At the PBEsol on HSE06 geometries level, the P-C pair (P_{Si}–Cᵢ) in 4H-silicon carbide (4H polytype, charge +1, spin 1, on the hexagonal site of Si, about Cs symmetry, nucleus: C with 1 P at 1.82 Å and 3 Si at 1.92 to 1.94 Å, 3.3 Å from the atom with the most spin, mean of 2 alike) shows a ¹³C Fermi contact term a of 17.2 MHz, a ¹³C anisotropic hyperfine parameter b (A∥ = a + 2b) of 1.72 MHz and a spin density integrated over the atom's Voronoi cell of 0.034 electrons.

At the PBEsol on HSE06 geometries level, N in an interstitial position (Nᵢ) in diamond (carbon) (charge 0, spin 1/2, about C2v symmetry, nucleus: C with 1 N at 1.27 Å and 2 C at 1.42 Å, with the most spin) shows a ¹³C Fermi contact term a of 55.9 MHz, a ¹³C anisotropic hyperfine parameter b (A∥ = a + 2b) of 76.9 MHz and a spin density integrated over the atom's Voronoi cell of 0.624 electrons.

At the DD-PBE0 on HSE06 geometries level, the C-vacancy pair (CSi–VN) in β-silicon nitride (charge 0, spin 1/2, on the N site with 3 Si at a mean 1.73 Å, about Cs symmetry, nucleus: C with 3 N at 1.45 to 1.46 Å, part of the defect and with the most spin) shows a ¹³C Fermi contact term a of 251 MHz, a ¹³C anisotropic hyperfine parameter b (A∥ = a + 2b) of 70.2 MHz and a spin density integrated over the atom's Voronoi cell of 0.625 electrons.

At the r2SCAN on HSE06 geometries level, the C-Sn pair (CO–SnSi) in alpha-quartz silica (P3₂21) (charge +1, spin 1/2, about C1 symmetry, nucleus: C with 2 O at 1.36 to 1.42 Å and 1 Si at 1.97 Å, part of the defect and with the most spin) (remark: this charge is never the stable one; in a test radical the isotropic part was over 25% off the all-electron value) shows a ¹³C Fermi contact term a of 252 MHz and a ¹³C anisotropic hyperfine parameter b (A∥ = a + 2b) of 80.6 MHz.

At the hybrid DFT (HSE06) level, the Ge-C pair (Ge_{Si}–Cᵢ) in silicon (charge -1, spin 1/2, about Cs symmetry, nucleus: C with 3 Si at 1.76 to 1.80 Å, part of the defect, 1.76 Å from the atom with the most spin) (remark: rough, as it's sensitive to the k-mesh) shows a ¹³C Fermi contact term a of 5.09 MHz and a ¹³C anisotropic hyperfine parameter b (A∥ = a + 2b) of 1.96 MHz.